Calculated properties

Ti3HfCN3 [Amm2] was studied in r2SCAN+SOC, where its density of electronic states g(E) within roughly 0.4 eV on either side of the Fermi level equals 0.352 states/eV per atom. Within HISS, a platinum-for-copper substitution (PtCu) (site 1 of 3) in Mg2HfCu9 [R-3m] (on 1 of 36 sublattice sites) is found to have a density of electronic states g(E) within roughly 0.4 eV on either side of the Fermi level of 0.374 states/eV per atom.